DFT results

| Compound | Symmetry | System | Functional | Remark | Result | experimental value |
|---|---|---|---|---|---|---|
| orthorhombic Sr₇LaTi₂V₆O₂₄ | Amm2, orthorhombic | - | DFT (r2SCAN) | - | largest atomic moment 1.04 μB; magnetisation 0.18 T; size of the spin polarisation at Fermi level 100 %; lead of parallel spins over the best other order 5 meV per magnetic atom | - |
| tetragonal lead titanium oxide (Pb₂TiO₆) | P4₂/mnm, tetragonal | - | r²SCAN+U+rVV10 | - | bulk modulus 178 GPa | - |
| CoZn2Si | P21 | - | DFT (r2SCAN) | - | formation energy -0.20 eV/atom | - |
| Cd4O3Te | P-43m | - | DFT (r2SCAN) | - | shear modulus 11 GPa; Young's modulus 32 GPa | - |
| triclinic BeB₂O₄ | P1̄, triclinic | - | DFT (r2SCAN) | - | bulk modulus 262 GPa | - |
| In2VTe4 | P-3m1 | - | r²SCAN+rVV10 | the magnetic order is undecided | largest atomic moment 2.60 μB; magnetisation 0.00 T; lead of parallel spins over the best other order -1 meV per magnetic atom | - |
| orthorhombic CrZrSe₃F | Pnma, orthorhombic | - | r²SCAN+rVV10 | - | density 5.31 g/cm³; energy above competing phases 53 meV/atom; cohesive energy 4.86 eV/atom | - |
| MnCoP | Pnma | - | DFT (r2SCAN) | - | shear modulus 114 GPa; Young's modulus 281 GPa | - |
| trigonal tin technetium oxide (Sn₂TcO₆) | P3̄1m, trigonal | - | DFT (r2SCAN) | - | density 6.91 g/cm³; cohesive energy 4.96 eV/atom | - |
| triclinic tungsten sulfide (W₂S₅) | P1, triclinic | - | r²SCAN+rVV10 | - | formation energy -0.77 eV/atom | - |
| monoclinic vanadium zinc silicide (V₂ZnSi₃) | C2, monoclinic | - | DFT (r2SCAN) | - | volume 12.8 Å³/atom | - |
| cubic potassium beryllium phosphide (KBe₄P₃) | P4̄3m, cubic | - | DFT (r2SCAN) | - | bulk modulus 67 GPa | - |
| MgAuBi | F-43m | - | r²SCAN+rVV10 | - | volume 24.1 Å³/atom | - |
| tetragonal iron niobium oxide (FeNb₁₅O₁₁) | P4/mmm, tetragonal | - | DFT (r2SCAN) | - | net magnetic moment 0.00 μB/atom | - |
| hexagonal chromium niobium nitride (CrNb₂N₃) | P6̄2m, hexagonal | - | PBEsol+DMFT at 600 K with a fixed double counting, paramagnetic | - | paramagnet's gap by DMFT 0.0 eV; mass enhancement by DMFT 3.67; electronic heat capacity coefficient γ by DMFT, per formula unit 46.3 mJ/(mol K²); largest instantaneous local moment along one axis by DMFT 2.38 μB; paramagnet's largest lasting local moment along one axis by DMFT 1.50 μB | - |
| monoclinic InHfPSe₆ | P2₁/c, monoclinic | - | the learned potential PET-MAD, at its own relaxed structure and not DFT's | - | volume in a learned potential, at its own relaxed structure 29.85 Å³ per atom; formation energy in a learned potential, at its own relaxed structures -0.593 eV per atom; energy above rivals in a learned potential, at its own relaxed structures 172 meV per atom | - |
| ThFeCH | P42/mmc | - | DFT (r2SCAN) | - | largest atomic moment 2.20 μB; magnetisation 0.00 T; size of the spin polarisation at Fermi level 0.00 %; lead of parallel spins over the best other order -288 meV per magnetic atom | - |
| VCoB4 | R3m | - | DFT (r2SCAN) | - | shear modulus 204 GPa; Young's modulus 491 GPa | - |
| monoclinic In₃Te₄I | C2, monoclinic | - | r²SCAN+rVV10 | - | net magnetic moment 0.00 μB/atom | - |
| tetragonal Ti₄CrGa₃ intermetallic | I4/mcm, tetragonal | u: 5.8, j: 0.76, double counting: fixed, bands: pbesol, kelvin: 600 | PBEsol+DMFT at 600 K with U = 5.8 eV, J = 0.76 eV and a fixed double counting | - | magnetic ions' share of the states at the poorer edge of the gap by DMFT, taken as 0 if there is no gap or a wide band sets it 0.00 % | - |
| monoclinic Ge₂IrO₆ | C2/c, monoclinic | - | DFT (r2SCAN) | - | volume 12.4 Å³/atom | - |
| tetragonal Co₂PdSn₂ intermetallic | I4/mmm, tetragonal | - | DFT (r2SCAN) | - | largest atomic moment 1.80 μB; magnetisation 0.46 T; size of the spin polarisation at Fermi level 57 %; lead of parallel spins over the best other order 7 meV per magnetic atom | - |
| LaPtAu | P-62m | - | DFT (r2SCAN) | - | density 12.98 g/cm³; energy above competing phases -3 meV/atom; cohesive energy 5.38 eV/atom; states at Fermi level 0.42 per eV per atom | - |
| monoclinic barium scandium telluride (Ba₂Sc₂Te₅) | C2/m, monoclinic | - | DFT (r2SCAN) | - | volume 36.6 Å³/atom | - |
| monoclinic silver platinum selenide (Ag₄PtSe₃) | C2/m, monoclinic | - | r²SCAN+rVV10 | - | net magnetic moment 0.00 μB/atom | - |
| La3MoO6 | R-3 | (21-31) surface | r²SCAN+U | - | ionization energy 3.63 eV | - |
| orthorhombic SrNi₅ intermetallic | Pnma, orthorhombic | - | DFT (r2SCAN) | - | shear modulus 48 GPa; Young's modulus 126 GPa | - |
| MnP-type VAs | Pnma | - | DFT (PBEsol) | - | density 7.11 g/cm³; energy above competing phases -7 meV/atom; states at Fermi level 0.46 per eV per atom | density = 6.28 g/cm³ |
| monoclinic copper iron scandium oxide (CuFeSc₂O₆) | P2/m, monoclinic | - | r²SCAN+U | - | largest atomic moment 3.96 μB; magnetisation 0.00 T; lead of parallel spins over the best other order -78 meV per magnetic atom | - |
| monoclinic thallium molybdenum selenide (Tl₂MoSe₄) | P2₁/c, monoclinic | - | DFT (r2SCAN) | - | volume 31.8 Å³/atom | - |
| tetragonal Y₂TiAl intermetallic | P4/nmm, tetragonal | - | DFT (r2SCAN) | the magnetic order is undecided | net magnetic moment 0.53 μB/atom | - |
| cubic niobium iron iridium antimonide (Nb₈Fe₇IrSb₈) | F4̄3m, cubic | - | DFT (r2SCAN) | - | volume 17.7 Å³/atom | - |